Simulation summary

CaIn2O4 (calcium indium oxide) (No. 227) by r2SCAN → εs 9.3
O5SeY2 (No. 39) by rVV10 → ΔHf -2.73 eV atom⁻¹
Mg-Ti-Cu-Ga compound MgTiCu2Ga2 (No. 164) by PBEsol (remark: without LO-TO splitting) → maximum zone-center phonon frequency (no LO-TO splitting) 313 cm^-1
Cu2Rb2SeTe (No. 38) by LDA → hole effective mass mh* harmonically averaged over directions 0.448 m0
Ti2Te (titanium telluride) (No. 194) by HISS → volume 19.5 Å³/atom
Nb-Ir-Ni compound Nb3IrNi2 (No. 123) by HISS → electronic density of states near the Fermi level (within about 0.4 eV) 0.625 states/eV per atom
Ti-Pd compound Ti3Pd5 (No. 123), +0.8% biaxial strain in the (110) plane by PBEsol (remark: without LO-TO splitting) → maximum zone-center phonon frequency (no LO-TO splitting) 261 cm^-1
Ca-La-Rh compound Ca2La2Rh (No. 123) by r2SCAN → calculated E_gap 0.00 eV